DFT results

crystal & functional & remark & result \\
\hline
SrF$_2$ (110) on top of Mg$_2$NF (001), fit 3 & r2SCAN+rVV10 & - & work per unit area to separate the interface into two free surfaces 0.744 J/m^2; smallest cross-interface atomic separation 2.01 Å; potential step due to the interface dipole -1.06 eV \\
Al (111) on top of LaOBr (001), fit 2 & r2SCAN+rVV10 & this method failed a lab check: work of separation & work per unit area to separate the interface into two free surfaces 0.254 J/m^2 \\
PrH$_2$ (111) on top of CaO (100) & r2SCAN+rVV10 & this method failed a lab check: work of separation & work per unit area to separate the interface into two free surfaces 0.793 J/m^2 \\
AlN (11$\bar{2}$0) on top of Ta$_3$N$_5$ (110) & r2SCAN+rVV10 & - & work per unit area to separate the interface into two free surfaces 1.94 J/m^2; smallest cross-interface atomic separation 1.86 Å; potential step due to the interface dipole 0.180 eV \\
NaCl (110) on top of rhombohedral CuAlO$_2$ (01$\bar{1}$2) & r2SCAN+rVV10 & - & work per unit area to separate the interface into two free surfaces 0.376 J/m^2; smallest cross-interface atomic separation 2.64 Å; potential step due to the interface dipole -0.619 eV \\
GaP (110) on top of Sr$_3$V$_2$O$_8$ (01$\bar{1}$2) & r2SCAN+rVV10 & - & work per unit area to separate the interface into two free surfaces 1.11 J/m^2; smallest cross-interface atomic separation 2.01 Å; potential step due to the interface dipole 1.95 eV \\
tetragonal MoO$_2$ (100) on top of cubic ZnS (110) & r2SCAN+rVV10 & this method failed a lab check: work of separation & work per unit area to separate the interface into two free surfaces 0.194 J/m^2 \\
DyH$_2$ (110) on top of cubic ZnS (110) & r2SCAN+rVV10 & this method failed a lab check: work of separation & work per unit area to separate the interface into two free surfaces 1.57 J/m^2 \\